DFT results

* a-Ta₂O₅ between two TiN(001) contacts (5.2 extra O/nm²), added O atom (bonded to 2 Ti at 1.82 to 1.95 Å and 1 Ta at 2.18 Å; 1.8 Å into the amorphous Ta2O5 from the electrode's outer plane) at interstitial O (1.8 Å into the amorphous Ta2O5 from the electrode's outer plane) in a stack: PBEsol ΔSCF on r2SCAN geometries (remark: atoms' shifts narrowly missed their lab check; one small model of the interface; includes a wider rearrangement of the stack; the oxide's binding energies are probably too high) O 1s CEBE (zero at EF, scale calibrated to one measured line) 530.02 eV
* α-Al2O3 (R-3c), Hf on Al's site next to Zn on Al's site, charge -1, spin 1/2, about C1 symmetry, nucleus: Al with 6 O at 1.85 to 2.00 Å, 3.52 Å from the atom with the most spin: PBEsol on HSE06 geometries ²⁷Al quadrupolar coupling constant -4.93 MHz, N↑ − N↓ in the atom's Voronoi cell 0.004 electrons
* amorphous In-Zn oxide (In:Zn = 1:2), Zn atom (bonded to 4 O; 2.72 Å from the defect) at an O vacancy holding one H (charge +1; as H on metal; the missing O was bonded to 3 Zn; nearest metals Zn at 1.7 Å, Zn at 1.8 Å, Zn at 2.7 Å, Zn at 2.9 Å and Zn at 3.2 Å): r2SCAN meta-GGA (remark: such values missed their lab check; a learned potential made the glass) ⁶⁷Zn quadrupole coupling constant (C_Q) 30.5 MHz, electric field gradient asymmetry parameter 0.65
* polar o-phase Hf₀.₅Zr₀.₅O₂ (Pca21, No. 29) with S at an anion-site fraction of 1.56%, all stresses relaxed to zero, one SQS model Hf₁₆Zr₁₆O₆₃S, homogeneous (not domain-wall) switching with polar and spacer layers swapped: GGA-PBEsol (remark: the same calculation in r2SCAN+rVV10 missed its lab check; another path to the same state is lower; real films switch at far lower fields) forward intrinsic coercive field (maximum-slope estimate from the switching path) 13.3 MV/cm, Ec,int from the path's maximum slope, backward direction 11.6 MV/cm
* amorphous indium gallium oxide with an atomic In:Ga ratio of 3:1, In atom (bonded to 6 O; 3.19 Å from the defect) at an O vacancy (charge +2; the missing O was bonded to 3 In; nearest metals In at 2.5 Å, In at 2.6 Å, In at 2.9 Å, Ga at 3.1 Å and In at 3.2 Å): HSE06 on r2SCAN geometries (remark: such values missed their lab check, which had only other elements; a learned potential made the glass; includes a lasting rearrangement of the glass) C_Q(¹¹⁵In) 192 MHz
* amorphous SiO₂ (OH/Si = 1/6, modeled as Si₃₆O₇₅H₆), reaction Si-O + H2S → Si-SH + H-O of one molecule with one Si-O bond, representative scissile bond of 1.59 Å, attacked Si center 4-fold coordinated by O, departing O 2-fold by Si with a bond angle of 172°: transition-state theory on r2SCAN+rVV10 (remark: not checked against measurements; the glass is a bond-switching model; the attacked bond doesn't fully break; no tunnelling or back reaction) log10 of the pre-exponential factor in s⁻¹ at 25 °C, including the zero-point contribution 12.0, log10 of the rate constant in s⁻¹ from the pre-reaction complex at 400 °C -2.8, log10 per-bond rate (s⁻¹, equilibrated with 1 bar of gas, 400 °C) -13.2, log10 of the pre-exponential factor in s⁻¹ at 400 °C, including the zero-point contribution 12.0, log10 of the rate constant in s⁻¹ from the pre-reaction complex at 900 °C 3.5, log10 per-bond rate (s⁻¹, equilibrated with 1 bar of gas, 900 °C) -5.6
* ZnS(110) (B3 structure) with a partially dissociated H₂S layer (1:1 with surface Zn, one-third present as SH + H), band of the S-H stretch of weakly hydrogen-bonded SH2 bonded to Zn (the 4th highest in wavenumber of 4 such; one mode per cell), in-plane cell area of 1.2 nm²: r2SCAN+rVV10 average length of the stretching bonds 1.371 angstrom, Cartesian interatomic force constant along the bond 19.7 eV/Å², hydrogen-bonded H···S separation 2.38 angstrom
* clean (001) face of HfO₂ in the monoclinic phase, reacted B2H6 (split into BH2 (on Hf and O) and BH4 (on Hf)), coverage = 0.95/nm2: r2SCAN on r2SCAN+rVV10 geometries (remark: the surface is metastable, as it has a lower form; other products may be lower) adsorbate-induced VL shift vs. the surface before adsorption 0.20 eV